Q: What does r2SCAN meta-GGA give for migration of the Ge interstitial in wurtzite BeO (P63mc) (path: the lowest for long-range travel within one plane, charge 0) (remark: a rival form or path lies close; not checked against measurements)?
A: The migration volume ΔVm = ∂Em/∂P is 3.5 Å³, the rate of change of the diffusion barrier with equibiaxial tensile strain in the (001) plane is -305 meV/%, the smallest signed change in migration barrier per unit tensile strain over all orientations, uniaxial stress along [100] is -139 meV/% and the upper limit over orientations of the slope of hopping barrier versus tensile strain, uniaxial loading along [100] is -103 meV/%.